Relaxed structures from a DFT study of Ni on Ga's site at the As core of the Frank partial of vacancy type in GaAs (F-43m)

They can include metastable forms and reference structures, such as a clean host or a free molecule. Learned potentials proposed many of the starting structures, and made any amorphous part.

The defect in the dipole's cell (As308Ga307Ni, net moment 1 μB), relaxed in r2SCAN:
616
Lattice="21.3215 -21.2769 -1.8854 20.0624 21.2769 1.9412 0 0 16.0337" pbc="T T T"
As 23.976 -11.881 0.046
Ga 26.298 -11.054 0.02
As 26.296 -8.594 0.025
Ga 21.704 -7.755 0.049
Ga 28.541 -7.621 -0.009
As 33.068 -7.448 0.018
Ga 7.867 -6.637 0.046
Ga 35.271 -6.255 0.042
As 28.512 -5.213 0.011
Ga 24.011 -4.55 0.035
As 7.913 -4.167 0.039
Ga 30.553 -3.884 0.022
As 35.276 -3.729 0.043
Ga 10.274 -3.603 -0.022
Ga 3.347 -2.958 0.033
As 24.097 -2.114 0.037
Ga 29.539 -1.702 0.03
Ga 26.363 -1.234 0.016
As 3.486 -0.475 0.047
As 37.705 -0.351 0.048
As 19.105 -18.339 0.092
Ga 21.494 -17.58 0.097
As 21.591 -15.117 0.073
Ga 23.954 -14.346 0.062
Ga 16.95 -14.097 0.076
As 17.003 -11.63 0.07
Ga 19.351 -10.946 0.063
Ga 12.432 -10.399 0.079
As 19.379 -8.494 0.063
As 12.445 -7.941 0.094
Ga 14.807 -7.363 0.067
As 21.707 -5.308 0.052
As 14.831 -4.922 0.078
Ga 17.181 -4.309 0.075
Ga 37.634 -2.847 0.051
As 17.226 -1.888 0.105
Ga 19.545 -1.163 0.076
Ga 12.662 -0.526 0.156
Ga 14.896 2.148 0.264
As 12.552 1.793 1.041
Ga 9.498 7.554 1.748
As 7.384 6.159 1.933
As 14.113 7.668 1.914
As 9.541 10.019 1.852
As 16.315 11.038 1.942
Ga 11.684 11.341 1.895
Ga 27.494 -14.312 2.033
As 27.485 -11.803 2.031
Ga 29.69 -10.624 1.989
As 29.765 -8.161 2.013
Ga 25.156 -7.775 2.033
Ga 31.89 -6.776 2.024
As 25.151 -5.323 2.037
Ga 27.411 -4.395 2.019
As 31.885 -4.267 2.03
As 4.499 -3.837 2.035
Ga 6.885 -3.164 2.041
Ga 34.051 -2.929 2.04
As 27.725 -1.963 2.025
Ga 22.989 -1.251 2.048
As 7.156 -0.659 2.038
As 34.062 -0.302 2.038
Ga 4.803 0.314 2.025
Ga 31.87 0.992 2.028
As 22.982 1.177 2.044
Ga 25.292 1.948 2.03
As 4.956 2.812 2.01
As 32.155 3.475 2.02
Ga 34.54 4.033 2.022
As 25.3 4.356 2.023
Ga 27.645 4.925 2.02
Ga 20.813 5.307 2.033
As 34.655 6.52 2.012
As 27.728 7.358 2.004
As 20.859 7.745 1.984
Ga 30.107 7.863 2.008
Ga 23.171 8.481 1.992
Ga 16.35 8.598 1.958
As 30.128 10.32 2
As 23.194 10.924 1.978
Ga 25.533 11.605 1.987
Ga 18.619 11.873 1.96
As 25.565 14.052 1.979
As 18.638 14.328 1.95
Ga 20.977 15.107 1.964
As 21.04 17.565 1.958
As 22.682 -18.407 2.107
Ga 17.936 -17.488 2.094
As 25.139 -15.157 2.068
As 18.065 -15.008 2.081
Ga 20.428 -14.277 2.077
As 20.482 -11.812 2.067
As 13.549 -11.334 2.071
Ga 22.821 -11.049 2.052
Ga 15.9 -10.708 2.073
As 22.843 -8.589 2.051
As 15.92 -8.254 2.075
As 8.96 -7.567 2.056
Ga 18.268 -7.614 2.068
Ga 11.307 -6.954 2.067
As 18.288 -5.175 2.075
As 11.318 -4.469 2.077
Ga 20.605 -4.451 2.06
Ga 13.717 -4.063 2.088
As 20.678 -2.013 2.066
As 13.677 -1.657 2.123
Ga 16.062 -1.046 2.101
Ga 38.946 0.458 2.051
As 16.234 1.344 2.117
Ga 18.504 2.108 2.07
Ga 7.372 3.564 2.074
As 18.519 4.537 2.062
Ga 13.941 5.279 2.152
As 11.572 4.697 2.685
As 12.65 1.672 3.627
As 10.878 6.926 3.631
Ga 12.923 8.317 3.885
As 12.898 10.743 3.907
Ga 15.138 11.792 3.94
As 15.15 14.266 3.934
As 17.499 17.606 3.945
As 19.962 20.879 3.95
Ga 26.285 -11.052 4.035
As 26.287 -8.59 4.04
As 12.447 -7.936 4.045
Ga 28.521 -7.594 4.017
As 33.071 -7.451 4.029
Ga 35.273 -6.253 4.048
As 28.5 -5.194 4.031
Ga 24.013 -4.55 4.046
Ga 30.551 -3.882 4.035
As 35.276 -3.728 4.043
Ga 3.348 -2.959 4.03
Ga 29.538 -1.701 4.016
Ga 26.366 -1.236 4.042
As 3.49 -0.478 4.004
Ga 1.156 0.398 3.998
As 30.53 0.497 4.037
Ga 35.355 0.518 4.035
As 26.394 1.145 4.044
Ga 15.003 2.134 4.049
As 8.629 2.63 4.041
As 35.615 3.05 4.031
Ga 3.759 3.64 4.007
As 28.735 4.115 4.043
As 21.911 4.453 4.039
Ga 31.123 4.478 4.037
Ga 24.22 5.191 4.042
As 31.214 6.936 4.017
Ga 33.578 7.482 4.019
As 24.277 7.621 3.999
As 17.471 7.796 3.973
Ga 26.616 8.275 3.987
Ga 19.761 8.593 3.987
As 26.646 10.708 3.986
As 19.76 11.042 3.969
Ga 29.019 11.25 4
Ga 22.084 11.8 3.979
As 22.123 14.256 3.97
Ga 24.474 14.968 3.984
Ga 17.468 15.139 3.951
Ga 19.868 18.403 3.957
As 19.104 -18.341 4.103
Ga 21.493 -17.584 4.108
As 21.587 -15.12 4.084
Ga 23.948 -14.349 4.069
Ga 16.946 -14.102 4.083
As 23.967 -11.883 4.058
As 17.002 -11.635 4.075
Ga 19.349 -10.948 4.071
Ga 12.438 -10.391 4.059
As 19.379 -8.496 4.07
Ga 21.704 -7.757 4.057
Ga 14.809 -7.36 4.086
Ga 7.857 -6.641 4.06
As 21.709 -5.31 4.061
As 14.83 -4.919 4.098
Ga 17.182 -4.314 4.082
As 7.895 -4.173 4.063
Ga 37.634 -2.845 4.059
As 24.1 -2.116 4.052
As 17.23 -1.893 4.08
Ga 19.548 -1.161 4.062
As 37.704 -0.349 4.053
As 19.553 1.269 4.094
Ga 21.855 2.019 4.051
As 15.13 4.531 4.126
Ga 17.399 5.364 4.064
Ga 10.258 -3.629 4.18
Ga 12.662 -0.68 4.171
Ga 8.208 0.173 4.157
Ni 10.973 3.195 4.346
As 10.317 -1.214 4.817
Ga 28.609 1.825 4.799
Ga 9.595 7.359 5.732
As 9.597 9.902 5.814
Ga 29.72 -10.673 5.939
As 7.399 6.121 5.895
As 14.101 7.637 5.905
As 16.314 11.028 5.949
Ga 11.679 11.333 5.902
Ga 27.513 -14.337 6.016
As 27.499 -11.823 6.024
As 29.776 -8.196 5.999
Ga 25.153 -7.771 6.046
Ga 31.889 -6.781 6.03
Ga 27.411 -4.391 6.043
As 31.886 -4.267 6.041
As 4.455 -3.864 6.042
Ga 34.066 -2.948 6.05
As 27.742 -1.96 6.044
As 34.122 -0.334 6.047
Ga 4.648 0.33 6.039
Ga 31.93 0.871 6.038
Ga 25.219 1.91 6.039
As 4.964 2.808 6.018
As 32.152 3.412 6.03
Ga 7.419 3.55 5.966
Ga 34.525 4.023 6.034
As 25.34 4.339 6.028
Ga 27.67 5.059 6.025
Ga 20.809 5.297 6.044
As 34.651 6.512 6.026
As 27.713 7.456 6.011
As 20.865 7.738 5.997
Ga 30.109 7.882 6.015
Ga 23.177 8.48 6.002
Ga 16.335 8.583 5.966
As 30.134 10.335 6.007
As 23.192 10.921 5.987
Ga 25.535 11.582 5.996
Ga 18.618 11.869 5.968
As 25.561 14.034 5.99
As 18.637 14.325 5.958
Ga 20.976 15.105 5.97
As 21.04 17.564 5.962
As 22.688 -18.409 6.118
Ga 17.934 -17.487 6.103
As 25.148 -15.159 6.069
As 18.063 -15.006 6.09
Ga 20.426 -14.276 6.085
As 20.48 -11.811 6.077
As 13.537 -11.314 6.078
Ga 22.817 -11.047 6.063
Ga 15.897 -10.724 6.08
As 22.841 -8.587 6.062
As 15.921 -8.277 6.078
As 8.97 -7.58 6.063
Ga 18.266 -7.624 6.076
Ga 11.355 -7.097 6.077
As 25.151 -5.319 6.051
As 18.286 -5.188 6.08
As 11.402 -4.671 6.079
Ga 20.601 -4.459 6.067
Ga 13.732 -4.006 6.104
Ga 6.818 -3.191 6.059
As 20.655 -2.024 6.07
As 13.833 -1.556 6.14
Ga 22.969 -1.262 6.055
Ga 16.187 -1.029 6.108
As 6.889 -0.676 6.067
Ga 38.954 0.455 6.06
As 22.939 1.166 6.052
As 16.061 1.376 6.131
Ga 18.395 2.119 6.088
As 18.505 4.544 6.071
Ga 13.927 5.229 6.124
As 11.569 4.519 6.258
As 10.318 -1.23 7.343
Ga 28.609 1.826 7.273
As 10.906 6.78 7.665
Ga 12.891 8.27 7.874
As 12.895 10.711 7.905
Ga 15.131 11.783 7.944
As 15.147 14.262 7.942
Ga 26.299 -11.058 8.032
As 26.296 -8.597 8.043
Ga 28.543 -7.629 8.018
As 33.072 -7.465 8.033
As 28.514 -5.219 8.037
Ga 30.553 -3.887 8.047
Ga 10.26 -3.655 7.985
Ga 3.345 -2.966 8.049
Ga 26.361 -1.23 8.036
Ga 8.243 0.116 7.98
Ga 1.15 0.395 8.039
As 30.528 0.496 8.037
As 26.394 1.15 8.034
As 35.615 3.047 8.039
Ga 3.769 3.64 8.004
As 28.733 4.121 8.012
As 21.92 4.45 8.042
Ga 31.122 4.479 8.018
Ga 24.226 5.189 8.016
As 31.212 6.937 8.018
Ga 33.572 7.496 8.024
As 24.274 7.618 8.012
As 17.461 7.789 7.983
Ga 26.614 8.269 8.033
Ga 19.755 8.585 7.995
As 26.64 10.701 8.012
As 19.753 11.033 7.977
Ga 29.012 11.243 8.011
Ga 22.077 11.789 7.989
As 22.107 14.242 7.979
Ga 24.455 14.947 7.988
Ga 17.468 15.138 7.959
As 17.502 17.607 7.953
Ga 19.875 18.405 7.965
As 19.987 20.882 7.958
As 19.104 -18.341 8.109
Ga 21.493 -17.58 8.112
As 21.591 -15.117 8.088
Ga 23.954 -14.345 8.071
Ga 16.948 -14.097 8.094
As 23.976 -11.881 8.062
As 17.001 -11.63 8.089
Ga 19.348 -10.946 8.081
Ga 12.43 -10.404 8.096
As 19.377 -8.495 8.081
As 12.443 -7.948 8.108
Ga 21.701 -7.755 8.068
Ga 14.81 -7.385 8.08
Ga 7.858 -6.654 8.063
Ga 35.272 -6.262 8.06
As 21.705 -5.309 8.071
As 14.839 -4.95 8.083
Ga 24.008 -4.549 8.056
Ga 17.187 -4.329 8.09
As 7.895 -4.188 8.054
As 35.277 -3.735 8.061
Ga 37.634 -2.849 8.07
As 24.096 -2.113 8.056
As 17.242 -1.909 8.113
Ga 29.539 -1.704 8.051
Ga 19.558 -1.171 8.089
Ga 12.621 -0.716 8.114
As 3.48 -0.483 8.065
As 37.704 -0.353 8.066
Ga 35.355 0.515 8.06
As 19.566 1.26 8.06
Ga 21.865 2.016 8.059
As 8.568 2.636 8.054
As 15.091 4.549 8.136
Ga 17.388 5.358 8.077
Ga 15.014 2.158 8.221
Ga 10.97 3.445 8.377
As 12.664 1.627 8.937
Ga 9.554 7.401 9.686
As 9.585 9.918 9.814
As 7.391 6.119 9.908
As 14.092 7.675 9.914
Ga 11.688 11.316 9.903
Ga 27.507 -14.322 10.028
As 27.498 -11.82 10.033
Ga 29.736 -10.707 9.977
As 29.786 -8.222 10.017
Ga 25.155 -7.777 10.049
Ga 31.895 -6.801 10.041
Ga 27.409 -4.395 10.037
As 31.89 -4.286 10.047
As 27.721 -1.962 10.044
Ga 4.793 0.298 10.045
Ga 31.869 0.991 10.045
As 4.977 2.797 10.023
Ga 7.396 3.548 10.03
As 32.154 3.475 10.038
Ga 34.538 4.032 10.04
As 25.299 4.356 10.04
Ga 27.645 4.923 10.037
Ga 20.824 5.304 10.044
As 34.653 6.52 10.03
As 27.727 7.356 10.021
As 20.853 7.742 10.011
Ga 30.105 7.861 10.024
Ga 23.167 8.476 10.014
Ga 16.342 8.59 9.978
As 30.125 10.318 10.017
As 23.189 10.919 9.998
As 16.31 11.031 9.958
Ga 25.528 11.597 10.006
Ga 18.616 11.868 9.977
As 25.557 14.042 9.996
As 18.635 14.323 9.968
Ga 20.974 15.102 9.981
As 21.037 17.561 9.975
As 22.686 -18.409 10.118
Ga 17.934 -17.487 10.11
As 25.147 -15.158 10.072
As 18.066 -15.007 10.098
Ga 20.43 -14.277 10.093
As 20.482 -11.812 10.084
As 13.548 -11.334 10.089
Ga 22.821 -11.049 10.069
Ga 15.899 -10.71 10.094
As 22.842 -8.59 10.068
As 15.918 -8.256 10.098
As 8.956 -7.573 10.075
Ga 18.267 -7.619 10.088
Ga 11.304 -6.97 10.085
As 25.15 -5.324 10.055
As 18.288 -5.18 10.096
As 11.313 -4.484 10.094
Ga 20.605 -4.453 10.079
Ga 13.721 -4.122 10.093
As 4.489 -3.851 10.053
Ga 6.875 -3.199 10.067
Ga 34.052 -2.937 10.058
As 20.68 -2.015 10.086
As 13.697 -1.718 10.11
Ga 22.989 -1.251 10.066
Ga 16.081 -1.076 10.1
As 7.139 -0.7 10.072
As 34.061 -0.306 10.055
Ga 38.944 0.456 10.069
As 22.983 1.177 10.066
As 16.246 1.32 10.118
Ga 25.293 1.949 10.05
Ga 18.522 2.103 10.082
As 18.53 4.531 10.064
Ga 13.982 5.287 10.167
As 11.568 4.739 10.573
As 12.713 1.544 11.428
As 10.843 6.88 11.668
Ga 12.905 8.276 11.908
As 12.889 10.71 11.925
Ga 26.296 -11.061 12.044
As 26.293 -8.598 12.049
Ga 28.533 -7.616 12.014
As 33.075 -7.475 12.047
As 28.508 -5.21 12.035
Ga 30.552 -3.886 12.044
Ga 3.345 -2.967 12.05
Ga 29.538 -1.705 12.028
As 3.487 -0.484 12.025
Ga 1.153 0.395 12.015
As 35.614 3.049 12.048
Ga 3.763 3.642 12.012
As 31.213 6.935 12.034
Ga 33.577 7.482 12.037
As 24.276 7.618 12.018
As 17.444 7.788 12.002
Ga 26.615 8.271 12.005
Ga 19.741 8.588 12.014
As 26.643 10.705 12.004
As 19.75 11.035 11.989
Ga 29.017 11.245 12.018
Ga 15.13 11.772 11.959
Ga 22.076 11.792 11.999
As 15.146 14.25 11.952
As 22.114 14.247 11.989
Ga 24.467 14.956 12.002
Ga 17.463 15.129 11.969
As 17.497 17.598 11.963
Ga 19.865 18.398 11.974
As 19.959 20.875 11.968
As 19.106 -18.341 12.116
Ga 21.495 -17.583 12.121
As 21.593 -15.12 12.097
Ga 23.957 -14.35 12.083
Ga 16.947 -14.102 12.1
As 23.975 -11.884 12.07
As 17.002 -11.634 12.095
Ga 19.35 -10.948 12.09
Ga 12.438 -10.39 12.079
As 19.379 -8.496 12.09
As 12.447 -7.934 12.067
Ga 21.704 -7.757 12.076
Ga 14.808 -7.357 12.11
Ga 7.858 -6.646 12.082
Ga 35.272 -6.264 12.066
As 21.707 -5.311 12.08
As 14.826 -4.914 12.129
Ga 24.011 -4.551 12.063
Ga 17.179 -4.315 12.101
As 7.895 -4.176 12.093
As 35.276 -3.736 12.06
Ga 37.633 -2.849 12.076
As 24.096 -2.116 12.071
As 17.228 -1.892 12.098
Ga 19.547 -1.161 12.079
Ga 26.362 -1.236 12.06
As 37.702 -0.352 12.07
As 30.53 0.494 12.054
Ga 35.354 0.517 12.051
As 26.393 1.145 12.063
As 19.543 1.27 12.119
Ga 21.849 2.018 12.07
Ga 15.046 2.14 12.052
As 8.543 2.6 12.086
As 28.734 4.114 12.06
As 15.167 4.529 12.118
As 21.909 4.452 12.056
Ga 31.122 4.477 12.055
Ga 24.218 5.188 12.06
Ga 17.435 5.358 12.071
Ga 10.26 -3.643 12.203
Ga 12.686 -0.778 12.155
Ga 8.232 0.098 12.177
Ga 10.991 3.152 12.321
As 10.339 -1.219 12.846
Ga 28.609 1.823 12.816
Ga 9.588 7.284 13.835
As 9.618 9.841 13.838
As 7.365 6.127 13.92
As 13.993 7.527 13.949
Ga 11.689 11.301 13.933
As 27.498 -11.819 14.043
Ga 29.723 -10.678 13.954
As 29.779 -8.199 14.004
Ga 31.891 -6.783 14.04
Ga 27.415 -4.397 14.046
As 4.95 2.812 14.026
As 32.152 3.411 14.046
As 25.337 4.338 14.047
Ga 27.668 5.058 14.042
As 34.652 6.512 14.043
As 27.715 7.455 14.028
As 20.862 7.735 14.013
Ga 30.11 7.881 14.032
Ga 16.25 8.519 13.994
Ga 23.174 8.479 14.019
As 30.135 10.334 14.026
As 23.191 10.92 14.005
As 16.281 10.982 13.971
Ga 25.535 11.581 14.014
Ga 18.591 11.843 13.987
As 25.561 14.033 14.009
As 18.624 14.306 13.977
Ga 20.966 15.093 13.988
As 21.035 17.555 13.98
As 22.684 -18.407 14.131
Ga 17.936 -17.486 14.118
As 25.145 -15.156 14.09
As 18.066 -15.006 14.106
Ga 20.43 -14.277 14.101
Ga 27.508 -14.329 14.07
As 20.484 -11.812 14.092
As 13.538 -11.312 14.096
Ga 22.823 -11.049 14.078
Ga 15.897 -10.719 14.099
As 22.845 -8.589 14.077
As 15.919 -8.269 14.102
Ga 25.157 -7.776 14.058
As 8.975 -7.576 14.083
Ga 18.265 -7.619 14.095
Ga 11.357 -7.086 14.099
As 25.154 -5.323 14.063
As 18.281 -5.181 14.102
As 11.403 -4.656 14.111
Ga 20.598 -4.456 14.085
As 31.886 -4.268 14.051
Ga 13.728 -3.972 14.134
As 4.462 -3.855 14.062
Ga 6.827 -3.172 14.089
Ga 34.066 -2.948 14.064
As 20.648 -2.02 14.091
As 27.742 -1.965 14.052
Ga 22.963 -1.261 14.073
Ga 16.182 -1.011 14.12
As 6.912 -0.645 14.112
As 34.122 -0.334 14.063
Ga 4.655 0.331 14.053
Ga 38.953 0.455 14.075
Ga 31.929 0.871 14.055
As 22.934 1.166 14.07
Ga 25.216 1.909 14.056
Ga 18.364 2.12 14.109
Ga 7.377 3.584 14.069
Ga 34.525 4.023 14.051
As 18.502 4.543 14.097
Ga 13.892 5.079 14.116
Ga 20.806 5.294 14.063
As 13.825 -1.513 14.193
As 16.019 1.392 14.179
As 12.131 3.398 14.428
Ga 28.608 1.826 15.289
As 10.368 -1.167 15.378
As 10.767 6.789 15.87
As 12.881 10.666 15.943
Ga 8.305 0.21 16
As 26.394 1.148 16.048
Ga 3.761 3.644 16.028
As 28.733 4.12 16.029
Ga 31.123 4.479 16.034
Ga 24.222 5.189 16.035
As 31.213 6.937 16.035
Ga 33.573 7.497 16.041
As 24.277 7.619 16.027
As 17.451 7.786 15.994
Ga 12.834 8.204 15.952
Ga 26.616 8.271 16.049
Ga 19.746 8.586 16.004
As 26.643 10.704 16.029
As 19.751 11.033 15.993
Ga 29.015 11.245 16.029
Ga 15.113 11.762 15.967
Ga 22.076 11.791 16.005
As 15.14 14.247 15.961
As 22.11 14.245 15.996
Ga 24.459 14.954 16.006
Ga 17.461 15.13 15.976
As 17.499 17.601 15.97
Ga 19.872 18.403 15.982
As 19.985 20.88 15.974
Ga 1.153 0.398 16.052
As 30.528 0.497 16.053
Ga 35.356 0.517 16.076
As 19.551 1.268 16.078
Ga 21.853 2.018 16.075
As 8.58 2.795 16.097
As 35.617 3.048 16.054
As 21.914 4.451 16.064
Ga 17.377 5.357 16.107
As 15.096 4.544 16.167
Ga 10.789 4.239 16.303
